{"compound": "Y₂SiSe", "space_group": "I4₁/amd, #141", "method": "MACE-MPA-0 (machine-learned potential)", "bulk elastic modulus [GPa]": 67}
{"compound": "Ba₄SiCl₄", "space_group": "C2/m, #12", "method": "PET-MAD-S 1.6+D3(BJ) (machine-learned potential)", "bulk elastic modulus [GPa]": 20}